First-principles data

Crystal; Space group; System; Theory; Adsorption energy of intact O2 (RPBE) [eV]
rock-salt NbC; Fm-3m; (100) surface; RPBE; -1.65